First-principles data

crystal & space group & case & method & remark & log10 of the vacancy concentration per host atom required to trap 50% of the H at 100 °C & log10 of the vacancy concentration per host atom required to trap 50% of the H at 400 °C & log10 of the vacancy concentration per host atom required to trap 50% of the H at 800 °C \\
\hline
hexagonal MoC & P$\bar{6}$m2 & hydrogen trapped by the molybdenum vacancy & r²SCAN+rVV10 on rescaled r²SCAN geometries & not checked against measurements & -14.0 & -8.2 & -5.5 \\